compound, space group, system, functional, remark, result
hexagonal La2O3, "P-3m1, trigonal", "native O interstitial paired with Zr incorporated on the La sublattice (O_i–Zr_La), q = +2, 6-coordinate O site, point group C1", r2SCAN, -, O–O bond length at the defect 1.371 Å; total spin moment m_spin 1 Bohr magnetons
(101)-oriented α-cristobalite SiO2 with a single-silanol surface concentration of 4.9 × 10¹⁴ cm⁻², -, "O atom (in C6H18N3O3Zr; bonded to O and C; accepting an H bond from O) of the adsorbed product of the step O-Zr(NMe2)3* + O3 → O-Zr(NMe2)2(NMeCH2-OOOH)* (earlier: Zr(NMe2)4 binds at O-H and loses NMe2 as HNMe2), adsorbed at a surface density of 0.61 × 10¹⁴ per cm²", r²SCAN+rVV10, the product may have lower forms, d(O–O) 1.47 Å; O-C bond distance 1.49 Å; H-to-acceptor distance in the hydrogen bond received from oxygen 1.70 Å; height above the topmost non-hydrogen atom of the adsorbate-free surface 1.9 Å
baddeleyite (ZrO2), -, "native O interstitial paired with Ge incorporated on the Zr sublattice (O_i–Ge_Zr), q = +2, 3-coordinate O site, point group C1", RPBE at r²SCAN's lattice, -, "shortest O–O bond length at the defect 1.488 Å; d(O–O), 2nd shortest at the defect 1.499 Å"
β-Ga2O3, -, "native O interstitial paired with Ge incorporated on the Ga sublattice (O_i–Ge_Ga), net charge +1, Ga and O sites with coordination numbers 6 and 3 respectively, defect symmetry C1", RPBE at r²SCAN's lattice, -, O–O bond length at the defect 1.435 Å